Calculated properties

D022 Al3Nb(112) / 7 atomic planes of N-terminated rock-salt TiN(111) / D022 Al3Nb(112) junction, written from the bottom layer up, lattice-matched with 3:10:3 surface cells, strains up to 3.1%, close-packed rows misoriented by 28° at the lower interface and 28° at the upper, upper lead in the same crystal orientation as the lower by r2SCAN (remark: this method missed its lab check; an idealized interface; a lower structure may exist) → work of adhesion at the upper TiN/Al3Nb interface 3.11 J/m^2
the reaction AlH(CH3)2* → AlH(CH3)* + CH3* on Al/Sc-terminated Al3Sc(111) by harmonic transition-state theory on rev-vdW-DF2 (remark: this method missed its lab check on barriers) → log10 of the forward rate coefficient in s⁻¹ at 200 °C 7.7, log10 of the forward rate coefficient in s⁻¹ at 300 °C 8.6, log10 of the forward rate coefficient in s⁻¹ at 400 °C 9.2, log10 of the reverse rate constant in s⁻¹ at 300 °C, per site at unit coverages 7.2, log10 of the reactive sticking coefficient at 300 °C 0.0
rutile-type TiO2, (001) film, 50% of the mismatch with MoO2 accommodated elastically, space group I-4 by r2SCAN+rVV10 (remark: not checked against measurements) → fraction of O character at the top of the valence band 0.94, fraction of Ti character at the top of the valence band 0.06, fractional contribution of titanium to the conduction band edge 0.96
amorphous SiO2 surface bearing 4.1 OH per square nanometer, etch step (*O)3SiF + CH3F(g) → (*O)2SiF2 + *OCH3 (CH3F breaking the Si-O back bond), Si site with initial bond lengths Si-F 1.58 Å and Si-O 1.60, 1.61, 1.63 Å, breaking the 1.63 Å bond, 1.45 nm² cell by r2SCAN+rVV10 (remark: one patch of a glass that a learned potential made; one site of one small amorphous model; the reference surface relaxed to a lower form; the surface is metastable, as it has a lower form; charges from the smooth valence density) → total QTAIM charge of the gas-derived atoms at the transition state -0.09 e, q_Bader summed over the atoms from the gas (adsorbed product state) -0.23 e
amorphous WO3 with 4.1 OH per nm² (a model of tungsten's native oxide), carrying the product of O-H* + Ru(EtCp)2 → O-Ru(EtCp)* + EtCpH, reaction Ru(EtCp)* + H2 → RuH(EtCp)* + H* (with that H on an atom that held the fragment), 1.46 nm² cell, gas at 10 Pa by transition-state theory on r2SCAN+rVV10 (remark: not checked against measurements; may be too low, as electrons probably enter the slab's coarsely sampled conduction band; one patch of a glass that a learned potential made; the product can fall back, so it assumes a further step that takes 1 s) → log10(r_net / s⁻¹) per site at 150 °C, competing reactions neglected -14.5, log10(r_net / s⁻¹) per site at 250 °C, competing reactions neglected -13.8, log10(r_net / s⁻¹) per site at 350 °C, competing reactions neglected -13.2, log10(r_net / s⁻¹) per site at 450 °C, competing reactions neglected -12.9
the reaction Al(C2H5)2(Cp)* → Al(C2H5)2* + (Cp)* on Al-terminated Al3Ti(110) by optB88-vdW//rev-vdW-DF2 (remark: this method puts whole depositions too far uphill) → surface reaction energy ΔE, each adsorbate in its own cell -0.45 eV
Si2N2O (space group Cmc2_1, orthorhombic), O antisite on the N site, charge 0, spin 1/2, about C1 symmetry, nucleus: O with 2 Si at 1.62 to 1.63 Å, 1.62 Å from the atom with the most spin by r2SCAN on HSE06 geometries (remark: this charge is never the stable one) → oxygen-17 quadrupole coupling constant (QCC) -4.18 MHz, N↑ − N↓ in the atom's Voronoi cell 0.088 electrons
a Si vacancy near the interface of pseudomorphic Si0.5Ge0.5 on Si(001), 2.0 Å into the Si from interface 1, at a site bonded to 4 Si by HSE06 (remark: one site in one model; a metastable level; a nearby site is lower; a lower state of another sort isn't counted; this method missed its lab check) → vertical charge transition level above the Si0.5Ge0.5 VBM (charge 0 → -1) 0.42 eV, ionic relaxation energy in charge state -1 after a vertical transition from charge state 0 0.20 eV, vertical charge transition level above the Si0.5Ge0.5 VBM (charge -1 → 0) 0.08 eV, ionic relaxation energy in charge state 0 after a vertical transition from charge state -1 0.14 eV, ΔQ (0/-1) 2.9 amu^½ Å